Calculated properties

NbVRu in Cm; LDA (remark: doubtful: it includes the strain energy of another functional's geometry); mixing energy relative to V$_2$Ru and Nb$_2$Ru in the I4/mmm structure: 47.49 meV atom⁻¹